Calculated properties

Crystal & Space group & Case & Theory & Result \\
\hline
MnNi$_{2}$Pt$_{9}$ & P4/mmm, tetragonal & - & DFT (r2SCAN) & density of states at the Fermi energy including spin-orbit interaction 0.97 per eV per atom \\
NbCrPt2 & P4/mmm & - & DFT (r2SCAN) & principal EFG component V$_{zz}$ at the Nb site 0.74 ×10²¹ V/m²; magnitude of e²qQ/h at the Nb site 5.75 MHz; highest pure quadrupole resonance frequency of niobium 0.959 MHz \\
B6As & R-3m & As vacancy & hybrid DFT (HSE06) & ε(+/0) − E$_{v}$ 1.60 eV; E$_{c}$ − ε(+/0) 1.81 eV; ε(0/−) − E$_{v}$ 2.62 eV; E$_{c}$ − ε(0/−) 0.79 eV; ε(−/2−) − E$_{v}$ 3.10 eV; E$_{c}$ − ε(−/2−) 0.30 eV \\
Fe$_{2}$Pt$_{8}$Al & C2/m, monoclinic & - & r²SCAN with spin–orbit coupling & Fe orbital moment for magnetization along the b axis 0.062 μB; Al orbital moment for magnetization along the b axis -0.002 μB; orbital moment μ$_{L}$ of Fe for spins parallel to [0.19 0 1] 0.072 μB; orbital moment μ$_{L}$ of Al for spins parallel to [0.19 0 1] -0.001 μB \\